MoPb2O5 (I4mm, tetragonal) / DFT-r2SCAN / hole mass (harmonic mean over directions) 0.993 m_e